{"formula": "HfTi2ZrO8", "sg": "Pmm2", "case": "+3.6% shear strain between [010] and [001]", "xc": "SevenNet-0 (machine-learned potential)", "energy relative to the unstrained cell [meV/atom]": 1.577, "shear stress [GPa]": 1.115}
{"formula": "monoclinic Mg5ZnO6", "sg": "C2/m", "case": "+2% biaxial strain in (001), no Poisson relaxation", "xc": "rigid-ion Morse (force field)", "energy relative to the unstrained cell [meV/atom]": 9.206, "mean in-plane stress, positive in tension [GPa]": 7.425}